First-principles data

Q: What does DFT (r2SCAN) give for non-polar orthorhombic HfO2 (space group Pbcn) co-doped with 3.12 cat.% La and 3.12 cat.% Ta (cell and ions relaxed to zero stress, single Hf30LaTaO64 SQS cell) (remark: not checked against measurements)?
A: The calculated energy band gap (counting any defect levels) is 4.72 eV.

Task: estimate the RPBE//rev-vdW-DF2 result for Al(CH3) adsorbed on Al/Ni-terminated NiAl(110) precovered with 7.5 Cl per nm² (0.94 nm² cell) (remark: the same calculation in rev-vdW-DF2 missed its lab check on clean surfaces).
Answer: formation energy with Al(s), CH4(g) and H2(g) as reference states -0.57 eV and shift in adsorption energy vs. the clean surface (positive if weaker) -0.53 eV